Crystal	Symmetry	System	Functional	Defect's acceptor level, above the valence-band top [eV]	Defect's deepest level, from the nearer band edge [eV]
α-GaN	-	Ga-site Ca (Ca_Ga)	r2SCAN, against HSE06's band edges	0.74	0.74
Zn2Si2SbAs3	C2	V on Si's site	r2SCAN, against HSE06's band edges	0.40	0.40